First-principles data

| Compound | System | Method | Remark | Segregation energy from a substitutional site in bulk Mo (negative if bound) [eV] |
|---|---|---|---|---|
| Re-doped Σ5 (210)[001] symmetric tilt grain boundary of bcc Mo | solute on the Mo site 0.3 Å away from the interface plane, boundary area of 0.89 nm² per solute atom | r²SCAN | this method missed its lab check | -0.29 |